formula	symmetry	system	functional	remark	result
FeB-type MnB	Pnma	(210) surface, slab: large	RPBE	-	adsorption energy of H by RPBE -0.37 eV; adsorption energy of S by RPBE -1.55 eV; adsorption energy of H less that of S by RPBE 1.18 eV
rubidium zirconium arsenide (Rb2ZrAs2)	Ibam	(010) surface plane	RPBE	-	adsorption energy of H by RPBE 0.73 eV
Hg5TeS4	P3m1	(11-20) surface	RPBE	relaxed again to a volume 10% larger than its try's	adsorption energy of H by RPBE 0.87 eV
zirconium copper silicide (ZrCu2Si2)	I4/mmm	-	RPBE	-	adsorption energy of H by RPBE -0.06 eV; adsorption energy of N by RPBE -0.72 eV; adsorption energy of H less that of N by RPBE 0.66 eV
Ni5Ir4	I4/mmm	(301) surface	RPBE	-	adsorption energy of H by RPBE -0.47 eV; adsorption energy of OH by RPBE 0.25 eV; adsorption energy of H less that of OH by RPBE -0.73 eV
tantalum telluride (Ta3Te2)	I4/mmm	(001) surface plane	RPBE	-	adsorption energy of H by RPBE 0.46 eV
yttrium copper phosphide (YCu4P2)	P42/mnm	(110) surface plane, slab: large	RPBE	-	adsorption energy of H by RPBE -0.816 eV
strontium tin telluride (SrSn3Te4)	P4/mmm	(110) surface plane	RPBE	-	adsorption energy of H by RPBE 0.94 eV
L12 Pt3In	Pm-3m	(111) surface	RPBE	-	adsorption energy of H by RPBE -0.47 eV; adsorption energy of OH by RPBE 0.79 eV; adsorption energy of H less that of OH by RPBE -1.26 eV
niobium nickel boride (NbNi2B2)	C2/m	(111) surface plane, slab: large	RPBE	-	adsorption energy of H by RPBE -0.408 eV; adsorption energy of CO by RPBE -1.35 eV; adsorption energy of H less that of CO by RPBE 0.94 eV
(110) Al2GeS surface	I-42d	-	RPBE	-	adsorption energy of H by RPBE 0.08 eV
KMgIn3 intermetallic	I-4m2	-	RPBE	relaxed again to a volume 10% larger than its try's	adsorption energy of H by RPBE 0.00 eV